Calculated properties

| Formula | System | Method | Length of the Ir–ammine bond [angstrom] | Shortest Ir–O(aqua) bond length [angstrom] | Longest Ir–O(H2O) bond [angstrom] |
|---|---|---|---|---|---|
| complex ion [Ir(NH$_3$)(H$_2$O)$_5$]⁴⁺ dissolved in water | octahedral, doublet | B3LYP-D4/C-PCM with no outer waters | 2.061 | 1.982 | 2.090 |